DFT results

Cu2Si [P-62m] was studied in r2SCAN meta-GGA, where its magnetic moment equals 0.00 μ_B/atom.
Within r²SCAN+rVV10, Sn₄In₇Cd₄CoAs₁₆(112) surface [I-4] is found to have a surface energy σ of 0.84 J/m².
Ti₂Y₂O₅S₂ [I4/mmm] was studied in HSE06 hybrid DFT, where its enthalpy of formation equals -3.09 eV/atom.
Within r²SCAN, against HSE06's band edges, Coᵢ in ordered Ba₀.₅Sr₀.₅O [R-3m] is found to have an E_C − E_D of 0.74 eV, an acceptor transition level relative to the valence band maximum of 4.00 eV and a distance of the deepest charge transition level from the closer band edge of 1.67 eV.
Y4GeTe4 [C2/m] was studied in HSE06 hybrid DFT, where its theoretical bandgap energy equals 0.19 eV.
Within B3LYP, ordered YIn₀.₇₅Ga₀.₂₅As₂O₈ [I-42m] is found to have a magnetic moment of 0.00 μ_B/atom.
Within r2SCAN meta-GGA, Ta₄Ba₃O₁₂ [P4/mmm] is found to have a volume per atom of 13.9 A^3/atom.
Ga₄Ca₃O₉ [P-1] was studied in derived from a search for surface states (r²SCAN), where its semilocal E_g(surface)/E_g(bulk) equals 92 %.
Cu₁₂OsO₁₆P₃ [P1] was studied in r2SCAN meta-GGA (remark: the magnetic order is undecided), where its magnetic moment equals 0.03 μ_B/atom.
ReC4O4Cl [P21/c] was studied in r²SCAN+rVV10, where its self-trapped electron level depth equals 0.52 eV, its electron self-trapping energy equals 0.15 eV and its depth of the self-trapped electron level on Re equals 0.52 eV.
Within HSE06 hybrid DFT, Zr₈Hf₇FeO₃₂ [I-42m] is found to have a theoretical bandgap energy of 1.96 eV.
Within r2SCAN meta-GGA, B2 NiSi(111) surface [Pm-3m] (non-spin-polarized) is found to have an E_vac − E_F of 4.71 eV. Measurements on NiSi (Pnma) find a work function of 4.82 eV.
A (01-12)-oriented surface of icosahedral boron arsenide (B₆As) was studied in r²SCAN+rVV10, where its semilocal IP equals 6.28 eV and its electron affinity (semilocal DFT) equals 3.42 eV.
Within r2SCAN meta-GGA, Ru₃Nb₂Mg [P4/mmm] is found to have a density of 9.08 g/cm³, a decomposition energy (negative if stable) of -17 meV atom⁻¹, an E_coh of 5.94 eV/atom and a DOS(E_F) of 0.26 per eV per atom.
Within r2SCAN meta-GGA, FeMn₂Ge(100) surface [F-43m] is found to have a surface energy σ of 1.61 J/m².
Within r2SCAN meta-GGA, Cu2Al2TeSe3 [C2] is found to have a shear elastic modulus of 30 GPa and an E-modulus of 79 GPa.